Simulation summary

MoW₃Se₈, sheet, +3% biaxial strain in its plane by HSE06@PBE -> E_vac − E_VBM 5.43 eV
W2SSe3, sheet, +3% uniaxial strain in its plane, at right angles to a shortest lattice vector, other dimensions held by HSE06@PBE (remark: doubtful) -> E_vac − E_VBM 5.33 eV
WMoS₄, sheet by DFT-HSE06 -> E_vac − E_VBM 6.24 eV
bismuth trisulfide, sheet, +1.2% biaxial strain in its plane by PBE+D3 -> E_vac − E_VBM 6.38 eV